Calculated properties

| crystal | case | functional | remark | result |
|---|---|---|---|---|
| Ti0.42Al0.29Hf0.29O1.86 glass | - | r²SCAN+rVV10 | a learned potential made the glass | minimum thermal conductivity at 300 K (Cahill-Pohl model) 1.1 W/m-K; Cahill–Pohl κ_min(T → ∞) 1.3 W/m-K; longitudinal sound velocity 5.92 km/s; S-wave velocity 3.14 km/s |
| Se0.72As0.23Ge0.05 glass | - | r2SCAN meta-GGA | a learned potential made the glass | dielectric constant κ (static) 9.388 |
| Hf0.77Ge0.09Ta0.09Si0.05O2.04 glass | - | r²SCAN with HSE06's shift | a learned potential made the glass | calculated optical gap E_opt from Tauc extrapolation 5.164 eV; refractive index at a wavelength of 633 nm 2.049 |
| silicon aluminum oxynitride glass (Si0.9Al0.1O1.418N0.355) | - | r²SCAN+rVV10 | a learned potential made the glass | density 2.55 g/cm3 |
| 53.2La2O3·19.8Al2O3·19.8TiO2·7.2Nb2O5 glass | - | r²SCAN+rVV10 | a learned potential made the glass | vibrational specific heat (harmonic, T = 100 K) 0.185 J/(g K); vibrational specific heat (harmonic, T = 150 K) 0.267 J/(g K); vibrational specific heat (harmonic, T = 200 K) 0.328 J/(g K); vibrational specific heat (harmonic, T = 250 K) 0.372 J/(g K); vibrational specific heat (harmonic, T = 300 K) 0.404 J/(g K); vibrational specific heat (harmonic, T = 400 K) 0.445 J/(g K) |
| silicon magnesium oxynitride glass (Si0.56Mg0.44O0.654N0.604) | - | r²SCAN+rVV10 | a learned potential made the glass | minimum thermal conductivity at 300 K (Cahill-Pohl model) 1.4 W/m-K; Cahill–Pohl κ_min(T → ∞) 1.9 W/m-K; longitudinal sound velocity 8.13 km/s; S-wave velocity 4.55 km/s |
| Al0.62Zr0.24Mg0.14O1.55 glass | - | r²SCAN+rVV10 | a learned potential made the glass; this method failed its lab check; its conductivities tend to be low | κAF at 100 K 0.507 W/m-K; κAF at 150 K 0.776 W/m-K; κAF at 200 K 0.979 W/m-K; κAF at 250 K 1.13 W/m-K; κAF at 400 K 1.37 W/m-K; κAF at 500 K 1.45 W/m-K |
| Hf0.62Al0.24La0.14O1.81 glass | - | r2SCAN meta-GGA | a learned potential made the glass | dielectric constant κ (static) 19.042 |
| Zn0.7Zr0.22In0.08O1.26 glass | - | r²SCAN+rVV10 | a learned potential made the glass; this method failed its lab check; its conductivities tend to be low | κAF at 100 K 0.481 W/m-K; κAF at 150 K 0.632 W/m-K; κAF at 200 K 0.734 W/m-K; κAF at 250 K 0.803 W/m-K; κAF at 400 K 0.907 W/m-K; κAF at 500 K 0.937 W/m-K |
| Hf0.51Sr0.3Zr0.19O1.7 glass | - | r²SCAN+rVV10 | a learned potential made the glass; this method failed its lab check; its conductivities tend to be low | thermal conductivity (Allen-Feldman, 300 K) 0.716 W/m-K; heat diffusivity at 300 K 0.315 mm²/s |
| Sn0.5In0.18Si0.18Ga0.14O1.84 glass | - | r²SCAN with HSE06's shift | a learned potential made the glass | calculated optical gap E_opt from Tauc extrapolation 2.765 eV; refractive index at a wavelength of 633 nm 1.950 |
| O-In-Ga-Zn glass (14.3 at.% In, 14.3 at.% Ga and 14.3 at.% Zn, balance O) | C in an interstitial position, site-to-site average | r2SCAN meta-GGA | the same calculation in HSE06 failed its lab check; a learned potential made the glass | (0/2+) level relative to the valence band maximum 1.92 eV |
| amorphous Sn44In29Zn17W10 oxide | - | r²SCAN+rVV10 | a learned potential made the glass | average Born dynamical charge of indium 3.38 e; average Born dynamical charge of oxygen -2.08 e; average Born dynamical charge of tin 4.12 e; average Born dynamical charge of tungsten 5.55 e; average Born dynamical charge of zinc 2.25 e |
| Nb0.78La0.22O2.28 glass | - | r²SCAN+rVV10 | a learned potential made the glass | density 4.94 g/cm3 |
| As0.39Te0.33Se0.28 glass | - | r²SCAN with HSE06's shift | a learned potential made the glass; this method failed a lab check: Tauc gap, between like materials | calculated optical gap E_opt from Tauc extrapolation 0.964 eV |
| Hf0.6Mg0.23Ti0.12Si0.05O1.77 glass | - | r²SCAN+rVV10 | a learned potential made the glass; this method failed its lab check; its conductivities tend to be low | κAF at 600 K 1.01 W/m-K |